Calculated properties

crystal  symmetry  system  functional  remark  result
reaction CrOF₄(g) → CrF₄(g) + O(g)  -  -  ωB97M-V//ωB97X-D3(BJ)  not checked against measurements; the double hybrid and the other functionals disagree  bond dissociation energy at 0 K 1.06 eV
cubic niobium (Nb)  Im3̄m, no. 229  unsupported Ø 0.49 nm nanowire with [111] axial orientation, made, 3 atoms per period  RPBE on rescaled r2SCAN geometries  functionals differ widely on its moments  DOS at EF 2.07 states/(eV atom)
bare (111) face of copper  -  reaction HfI4 → HfI3* + I* at a full inhibitor layer of butanethiol (bound by BuSH → C4H9S* + ½ H2; 6.1 per nm²), less one molecule per cell,, A = 1.48 nm², P = 10 Pa  transition-state theory on rev-vdW-DF2//r2SCAN+rVV10  not checked against measurements; from a constrained structure, not a true saddle; includes a rearrangement of the surface; the inhibitors move aside, over an unknown barrier; the top may be a constrained point on the way into the layer; with estimated vibrations  log10 of the first-order rate constant for reaction of the adsorbed species, in s⁻¹, at 250 °C -0.6
gaseous IrCp(NCMe)  -  name: (acetonitrile)(cyclopentadienyl)iridium  ωB97M-V//ωB97X-D3(BJ)  not checked against measurements  IE_v 5.67 eV; first adiabatic ionization energy 5.55 eV; adiabatic electron affinity (AEA) 0.69 eV; negative-ion vertical detachment energy 1.43 eV
gaseous IrO2F2  -  name: difluorodioxoiridium  ωB97M-V//ωB97X-D3(BJ)  not checked against measurements; unsure, as CCSD(T) disagrees  IE_v 11.20 eV; adiabatic electron affinity (AEA) 4.40 eV
reaction AuCl(C₂H₄)(g) → Au(C₂H₄)(g) + Cl(g)  -  -  ωB97M-V//ωB97X-D3(BJ)  not checked against measurements  bond dissociation energy at 0 K 4.51 eV
interstitial C at the Si-terminated CoSi₂(111)/Ta-terminated WC-type TaN(0001) coincidence interface  -  interfacial solute density of one atom per 0.86 nm², 7:12 surface cells in coincidence at 10.9°, TaN side strained by -2.2% and -2.2%  r2SCAN meta-GGA  this method missed its lab check; an idealized interface, with no sites tried inside the TaN; the conductor would break within itself first  free-surface minus interface segregation energy per solute atom (Rice-Wang, negative = embrittling), with the solute on the TaN fracture surface -0.87 eV; shift in the work of separation per unit interface area due to segregation, for cleavage leaving the solute on TaN -0.16 J/m²
the gas-phase dissociative ionization e⁻ + Pt(MeCp)Me2 → Pt(MeCp)Me⁺ + CH3 + 2 e⁻  -  -  PBE0-D3(BJ)//ωB97X-D3(BJ)  not checked against measurements  thermodynamic energy threshold E_thr at 0 K 9.29 eV